Within DFT (r2SCAN), mode I cleavage on (11-22) in Al1 N1 [P63mc] (wurtzite, interlocking corrugated cut (0.31 Å interlock), Al termination facing N termination) (remark: this cut was chosen for its relaxed work, and a flat one may break fewer bonds) is found to have a rigid separation energy (at a rigid opening of 1.05 Å) of 5.033 J/m², a rigid separation energy (at a rigid opening of 1.4 Å) of 6.563 J/m², a rigid separation energy (at a rigid opening of 1.9 Å) of 7.956 J/m², a rigid separation energy (at a rigid opening of 2.6 Å) of 8.630 J/m² and a rigid separation energy (at a rigid opening of 3.6 Å) of 8.820 J/m².
Rh(c-CCHCHCHCH)(CH2CHCHCH2)* → Rh(CH2CHCHCH2)* + c-CCHCHCHCH* on Rh(211) was studied in harmonic transition-state theory on RPBE//rev-vdW-DF2 (remark: an adsorbate's ring lies on the surface, and has nearly left its metal; no saddle, and the path may rise further), where its log10 of the forward rate constant in s⁻¹ (200 °C) equals 7.7, its log10 of the forward rate constant in s⁻¹ (300 °C) equals 8.6 and its log10 of the forward rate constant in s⁻¹ (400 °C) equals 9.2.
a free-standing (010) film of 7 cation layers cut from polar orthorhombic (Pca21) Hf0.5Zr0.5O2 (polar axis c, Hf and Zr in alternate planes, bare) was studied in LDA on r2SCAN+rVV10 geometries (remark: not checked against measurements), where its surface energy (mean of both faces) equals 2.15 J/m², its energy relative to the bulk monoclinic (P21/c) phase equals 552.0 meV per cation and its magnitude of the difference between its faces' vacuum levels equals 0.17 eV.
Within PBEsol ΔSCF on r2SCAN+rVV10 geometries, an O atom (bonded to C and Ti) of intact adsorbed Ti(OiPr)4 on bare Ir(111) (coverage 0.63 per nm²) (remark: its lab check passed, but had no case like this; a charge-transfer final state, so the main line may lie higher) is found to have a core-level O 1s binding energy (from the Fermi level, calibrated to one measured line) of 531.44 eV.
InGaZnO4 (R3m) doped with tantalum to 4.9×10²⁰ atoms/cm³ (4% of the indium sites) (ordered uncharged dopants in a crystal with separate gallium and zinc layers, r2SCAN-optimized lattice of the undoped material, spin-orbit effects ignored) was studied in TASK on r2SCAN geometries (remark: not checked against measurements), where its dopant scattering potential for electrons (rms matrix element times cell volume, between states 0.50 Å⁻¹ apart and 0.80 eV from the band edge) equals 31 eV Å³.
Within hybrid DFT (HSE06), vanadium (V, which isn't a vacancy) on Si's site next to a vacancy of Si in 4H-SiC [P63mc] (4H polytype, charge -1, spin 1, on the hexagonal site of Si and the quasi-cubic site of Si, about Cs symmetry, nucleus: Si with 4 C at 1.84 to 1.90 Å, 1.84 Å from the atom with the most spin) (remark: the isotropic part lacks core polarization) is found to have a principal ²⁹Si hyperfine value (smallest in size) of 13.5 MHz, a principal ²⁹Si hyperfine value (middle in size) of 13.5 MHz and a principal ²⁹Si hyperfine value (largest in size) of 14.0 MHz.
gaseous Sn(NH2) (name: amidotin) was studied in binary-encounter-Bethe (BEB) theory on G0W0 levels//ωB97X-D3(BJ) (remark: this method missed its lab check), where its peak total electron-impact ionization cross section equals 8.00 Å².
N on P's site next to a vacancy of P in zinc-blende InP [F-43m] (charge 0, spin 1/2, about C1 symmetry, nucleus: P with 4 In at 2.54 to 2.63 Å, 6.3 Å from the atom with the most spin) was studied in hybrid DFT (HSE06) (remark: this charge is never the stable one), where its net spin on the atom (in its Voronoi cell) equals 0.011 electrons, its net s spin on the atom (in its PAW sphere) equals 0.003 electrons and its net p spin on the atom (in its PAW sphere) equals 0.004 electrons.